Computed values

glassy InGaZnO4, O atom (bonded to 1 In and 2 Ga; 3.76 Å from the defect) at an O vacancy holding one H (charge -1; as H on metal; the missing O was bonded to 3 In and 1 Zn; nearest metals Zn at 1.6 Å, In at 1.9 Å, In at 2.4 Å, In at 2.4 Å and Ga at 3.5 Å)
functional: r²SCAN
remark: not checked against measurements; a learned potential made the glass; metals trap two of the electrons, and in HSE06 such forms are almost never as stable as charge +1; without the cell's charged background, about 0.2 eV higher per unit of positive charge; with the core hole its sign may differ
initial-state O 1s binding-energy shift (relative to its element's mean in the defect-free film): -0.31 eV
initial-state O 1s binding-energy shift (relative to the same atom without the defect): -0.36 eV